crystal	space group	system	method	remark	result
WSe2	-	recoiling Se atom, 2H polytype, bonded to 3 W, 150-atom cell at 0 K, at r2SCAN+rVV10's lattice, kicked about 3° off [000-1], 128° from pointing at a bonded neighbour, on a line that passes 0.2 Å from the W atom 4.9 Å ahead, one trajectory after a recoil of 46.9 eV	r2SCAN molecular dynamics	-	E_kin of the PKA at 696.85 fs 0.05 eV; E_kin of the PKA at 1039.26 fs 0.04 eV; E_kin of the PKA at 1562.83 fs 0.02 eV
amorphous Ga-Zn-O with Ga:Zn = 1:1	-	O atom (neighbours Ga at 1.81 Å (which has 4 O), Ga at 1.93 Å (5 O), Zn at 1.94 Å (4 O)), pristine, quenched model 2, 1 eV broadening, energies calibrated against the measured ZnO peak	r2SCAN with half a core hole	such values missed their lab check; a learned potential made the glass	O K-edge absorption threshold (taken at a cross-section of 0.25 Mb) 532.42 eV; centroid energy of the O K-edge absorption spectrum between 528 and 548 eV 539.22 eV; energy position of peak 1 of 3 in the O K-edge X-ray absorption near-edge structure 534.8 eV; energy of the 2nd of 3 peaks in the O K-edge XANES 537.4 eV; O K-edge photoabsorption peak location (no. 3 of 3) 539.0 eV
SiH2I2 + bare rutile TiO2(110) system	-	adsorbed as the whole molecule, 0.87 per square nanometre	RPBE-D3//r2SCAN+rVV10	not checked against measurements; depends on the slab's thickness; at best metastable, as a reacted form is lower in r2SCAN+rVV10	ΔE_ads (negative means binding) -0.80 eV
a shorted capacitor of polar (Pca21) ZrO2 (001) between Mo(110) electrodes	-	8 cation planes thick, bcc Mo strained to fit the film, abrupt single-domain model, polarization counted from cubic fluorite, with 1/2 N added for each outermost cation at its top interface, polarized toward the top interface	HSE06 band edges on the r2SCAN+rVV10 line-up	this method missed its lab check	EC − EF at the interface that the polarisation points away from 1.78 eV; n-type Schottky barrier with polarisation pointing towards the interface 1.24 eV; hole barrier height for polarization directed away from the interface 3.79 eV; p-type SBH (polarization into the interface) 4.33 eV
gas-phase ligand-exchange reaction Nb(N(CH3)2)5 + SiH2Cl2 → Nb(N(CH3)2)4Cl + SiH2ClN(CH3)2	-	-	PW6B95-D3(BJ)//ωB97X-D3(BJ)	not checked against measurements	activation enthalpy ΔH‡ at 298 K for the singlet pathway from isolated reactants 8.3 kJ/mol
hexagonal Ti2AlN	P6_3/mmc	Zn interstitial (Zn_i)	RPBE on r2SCAN geometries	not checked against measurements	solution energy of Zn relative to bulk Zn 1.69 eV
first transition state in the aqueous oxidation of the Ge-Si bond of Ge(SiH3)(OH)F-SiH3 (a cluster model of SiGe) by peracetic acid	-	3 further explicit waters, etchant at 1 mol/L, multistep oxidation; at this point: Si-O forms and 3 H transfers	B3LYP-D4/C-PCM	-	Ge(central)–Si(leaving) bond length 2.445 Å; abs(ν_imag) 542 cm-1
monolayer PtS2 supported by a polar CuGaP2Se6 monolayer	-	√3×√3 PtS2 on the Cu-free side of the 1×1 polar layer, rotated 30°, polar layer strained to match and polarized away from the interface	r2SCAN+rVV10	not checked against measurements; the polarity is only the starting one, as the polar layer doesn't keep both	theoretical bandgap energy 0.78 eV